First-principles data

According to r²SCAN with HSE06's shift, amorphous Sb25Si13Ge11Te51 (remark: a learned potential made the glass) has a n(1550 nm) of 4.411. At the r²SCAN with HSE06's shift level, In23.6Zn14.8Sn3.8O57.8 glass (remark: a learned potential made the glass) shows a n(633 nm) of 2.166. At the r²SCAN+rVV10 level, Al18.6Si11.8Y5.7Ca1.9O62 glass (remark: a learned potential made the glass) shows a density (d) of 3.198 g cm⁻³, an elastic modulus (E) of 98.7 GPa, an avg. CN of cations of 4.68, a mean bond length of 1.900 Å and a formation energy per atom (E_form) of -3.23 eV atom⁻¹. According to r²SCAN with HSE06's shift, Nb10.9Al9.6Ti6.6Ge6O66.9 glass (remark: a learned potential made the glass) has a theoretical Tauc optical gap of 4.25 eV and a n(633 nm) of 2.033. According to a learned potential, Si–Y–O–N glass (29.7 at.% Si, 8.4 at.% Y, 42.1 at.% O and 19.8 at.% N) has a mass per unit volume of 3.214 g cm⁻³, a number density of 76.53 atoms/nm³ and a cation coordination number (average) of 4.527. According to r²SCAN+rVV10, Hf–Al–O–N glass (30.3 at.% Hf, 5.3 at.% Al, 56 at.% O and 8.4 at.% N) (remark: a learned potential made the glass) has a density (d) of 8.803 g cm⁻³, an elastic modulus (E) of 148 GPa, an avg. CN of cations of 5.95, a mean bond length of 2.077 Å and a formation energy per atom (E_form) of -3.36 eV atom⁻¹. At the r²SCAN with HSE06's shift level, GeSbTeSe glass (atomic ratio Ge:Sb:Te:Se = 28:27:39:6) (remark: a learned potential made the glass; this method failed a lab check: Tauc gap, between like materials) shows a theoretical Tauc optical gap of 0.513 eV. At the r²SCAN with HSE06's shift level, SnTeSe glass (atomic ratio Sn:Te:Se = 6:74:20) (remark: a learned potential made the glass) shows a n(1550 nm) of 4.648.